{"compound": "amorphous In-Zn mixed oxide with a molar In-to-Zn ratio of 5:1", "system": "O atom (bonded to 4 In at 2.10 to 2.34 Å), sample 4, generated by quenching, no defect introduced", "method": "r2SCAN with semicore states", "remark": "such values missed their lab check; a learned potential made the glass", "¹⁷O quadrupolar coupling constant C_Q [MHz]": 2.45}
{"compound": "amorphous InGaZnO4 of low density (5.24 g/cm³)", "system": "O atom (bonded to 2 Ga and 2 Zn; 3.78 Å from the defect) at an O vacancy with one H 2.5 Å away (charge -1; as H on metal; the missing O was bonded to 2 In and 2 Zn; the metals nearest to the vacant site are In at 1.7 Å, Zn at 1.8 Å, In at 2.1 Å, Zn at 2.3 Å and Ga at 3.4 Å)", "method": "HSE06 on r2SCAN geometries", "remark": "such values missed their lab check; a learned potential made the glass; it may ionize in a larger cell; metals trap two of the electrons, and in HSE06 such forms are almost never as stable as charge +1", "¹⁷O quadrupolar coupling constant C_Q [MHz]": -3.15}
{"compound": "amorphous Ga-Zn mixed oxide with a molar Ga-to-Zn ratio of 5:1", "system": "O atom (bonded to 2 Ga and 1 Zn; 2.85 Å from the defect) at an O vacancy holding one H (charge +1; as H on metal; the missing O was bonded to 3 Ga; nearest metals Ga at 1.9 Å, Ga at 2.0 Å, Ga at 2.1 Å, Ga at 3.0 Å and Ga at 3.5 Å)", "method": "LAK on r2SCAN geometries", "remark": "such values missed their lab check; a learned potential made the glass", "¹⁷O quadrupolar coupling constant C_Q [MHz]": 4.98}
{"compound": "amorphous In-Ga mixed oxide with a molar In-to-Ga ratio of 1:5", "system": "O atom (bonded to 3 Ga at 1.85 to 1.89 Å) (the higher in coupling of 2 such), sample 4, generated by quenching, no defect introduced", "method": "r2SCAN with semicore states", "remark": "such values missed their lab check; a learned potential made the glass", "¹⁷O quadrupolar coupling constant C_Q [MHz]": 6.68}